Calculated properties

optB88-vdW//rev-vdW-DF2 run on the reaction AlCl2* → AlCl* + Cl* on Mo(110) (remark: the same calculation in rev-vdW-DF2 missed its lab check) finished: activation barrier from the adsorbed reactant = 0.02 eV
LAK run on BaAg2As2 (I4/mmm, tetragonal), DFT-r2SCAN optimised crystal structure finished: product ρλ of resistivity and mean free path (constant mean free path, along a) = 71.0 ×10⁻¹⁶ Ω m², product ρλ of resistivity and mean free path (constant mean free path, along c) = 37.4 ×10⁻¹⁶ Ω m², product ρλ of resistivity and mean free path (constant mean free path, from the conductivity's mean over directions) = 54.6 ×10⁻¹⁶ Ω m²
r²SCAN+rVV10 run on RuAl (110) surface, bare before adsorption, with 23.9 × 10¹⁴ H atoms/cm² adsorbed, 1.00 nm² supercell (remark: r2SCAN+rVV10's magnetism here may be an artefact) finished: mean Bader charge before the modification (surface Ru bonded to 4 H of the added atoms) = -1.83 e, mean Bader charge after the modification (surface Ru bonded to 4 H of the added atoms) = -1.14 e, mean length of the intact back bonds to Al before the modification (surface Ru bonded to 4 H of the added atoms) = 2.577 Å, mean length of the intact back bonds to Al after the modification (surface Ru bonded to 4 H of the added atoms) = 2.636 Å
ωB97X-D3(BJ) run on gas-phase oxidative addition Ir(EtCp)(CO) + H2 → IrH2(EtCp)(CO) finished: activation entropy at 298 K and 1 bar (from separated reactants, triplet path) = -107.4 J/(mol K), zero-point contribution to the activation enthalpy (from separated reactants, triplet path) = 1.9 kJ/mol
rev-vdW-DF2//r²SCAN+rVV10 run on clean ruthenium (0001) surface, trimethylamine adsorbed, surface cell area 1.01 nm² (remark: this method missed its lab check on desorption) finished: molecular adsorption energy (negative if bound) = -1.28 eV
DD-r²SCAN run on HfSiO4 (I41/amd), Ge on Hf's site, in its lowest form at each charge (remark: not checked against measurements) finished: relaxation volume (charge -2, Fermi level at the valence band top) = 11.2 Å³, relaxation volume (charge -2, Fermi level at the conduction band bottom) = 3.4 Å³, slope of the formation energy with tensile biaxial strain in the (001) plane (charge -2, Fermi level at the valence band top) = -208 meV/%, slope of the formation energy with tensile strain under uniaxial stress along [100] (charge -2, Fermi level at the valence band top) = -99 meV/%
B2GP-PLYP-D3(BJ)//ωB97X-D3(BJ) run on gaseous MoF3(NH2)⁻, quartet, anion of: amidotrifluoromolybdenum (remark: the doublet is spin-contaminated, so the true gap may differ much) finished: electronic energy of the doublet relative to the quartet = 0.33 eV
r2SCAN run on elemental silicon, interstitial fluorine atom next to substitutional carbon (F_i–C_Si), charge -1, Cs but nearly C2v symmetry, atom: the defect's C, with 4 Si and 1 F as neighbours finished: single-atom (Einstein) wavenumber (stiffest axis, with all other atoms held) = 622 cm-1, single-atom (Einstein) wavenumber (middle axis, with all other atoms held) = 592 cm-1, single-atom (Einstein) wavenumber (softest axis, with all other atoms held) = 495 cm-1
r2SCAN run on O vacancy in the vicinity of the a-InGaZnO4/a-HfO2 interface, depth in a-HfO2 = 0.0 Å, relative to interface 1 (remark: one site in one model; shallow levels aren't counted; includes a wider rearrangement of the stack; a lower structure may be missing) finished: stable charge across the gap of amorphous InGaZnO4 = 2 e
HSE06 on r²SCAN geometries run on amorphous In-Ga-Zn oxide (In:Ga:Zn = 2:1:1), Zn atom (bonded to 4 O at 1.89 to 2.07 Å) (the lower in coupling of 2 such), defect-free, quenched sample 7 (remark: such values missed their lab check; a learned potential made the glass) finished: quadrupole coupling C_Q of ⁶⁷Zn = 23.7 MHz
HSE06 run on gallium mononitride, gold dopant on a gallium site (AuGa), μi = μi(pure element) for every species (remark: not checked against measurements) finished: formation energy with Fermi level in mid gap = 6.73 eV, most stable charge with Fermi level in mid gap = -1 e, formation energy with Fermi level at valence band top (charge +1) = 5.96 eV, formation energy with Fermi level at valence band top (charge 0) = 6.79 eV, formation energy with Fermi level at valence band top (charge -1) = 8.34 eV, formation energy with Fermi level at valence band top (charge -2) = 10.54 eV
r²SCAN ΔSCF on r²SCAN+rVV10 geometries run on Ir(111) with a quarter monolayer of O adsorbed at fcc hollows in a (2×2) pattern, C atom (bonded to 2 O and C) of intact adsorbed acetic acid, coverage = 0.98/nm2 (remark: not checked against measurements; at best metastable, as a reacted form is lower) finished: core-level C 1s binding-energy shift (relative to C bonded to 2 O and C in gaseous AcOH, after adding the adsorbate-free surface's work function) = -1.81 eV, initial-state part of the C 1s shift (relative to C bonded to 2 O and C in gaseous AcOH, after adding the adsorbate-free surface's work function) = 1.87 eV, final-state (screening) part of the C 1s shift (relative to C bonded to 2 O and C in gaseous AcOH, after adding the adsorbate-free surface's work function) = -3.68 eV
r²SCAN+rVV10 run on a-Si2N2O (NH2: 1.7 nm⁻², OH: 3.4 nm⁻², NH: 3.4 nm⁻²), reaction N-H* + Si3H8 → N-SiH(SiH3)2* + H2, surface cell area 1.18 nm² (remark: this method missed its lab check on barriers; its edge-sharing tetrahedra may be unusually reactive; one patch of a glass that a learned potential made; the slab has a lower form) finished: activation barrier (from the adsorbed state) = 1.65 eV, transition-state energy (relative to the separated reactants) = 1.07 eV
r²SCAN on r²SCAN+rVV10 geometries run on adsorbate-free Co(0001), F atom (bonded to Mo; F-Mo 1.83 Å; one of 2 alike) of intact adsorbed MoF6, coverage = 1.19/nm2 (remark: at best metastable, as a reacted form is lower; a charge-transfer final state, so the main line may lie higher) finished: Bader charge of F (with the core hole, counting its charge) = 0.03 e, adsorbate's gain of Bader electrons with the core hole (which overstates the charge transfer) = 0.87
ωB97M-V//r²SCAN+rVV10 run on hydroxylated monoclinic ZrO2(-111), with 4.5 bridging OH per nm², etch step *Zr + *OH + HCl(g) + H2O(g) → *Zr-Cl + H2O(g) + H2O(g) (HCl turning OH into H2O, with H2O as the proton's relay), 1.33 nm² cell (remark: not checked against measurements) finished: reaction energy (from the separated reactants to the separated products) = -0.32 eV, reaction energy (from the separated reactants to the separated products, at the best site found) = -0.67 eV, reaction energy (from the separated reactants to the adsorbed products, before desorption) = -2.70 eV
PBEsol on r²SCAN geometries run on rhenium (P6_3/mmc, hexagonal), ruthenium diffusing by the vacancy mechanism, substitutional on the Re site, paired with V_Re (remark: the same calculation in r2SCAN missed its lab check on differences between solutes) finished: activation energy of diffusion with equilibrium vacancies = 5.47 eV, activation energy of diffusion at a fixed vacancy concentration = 1.98 eV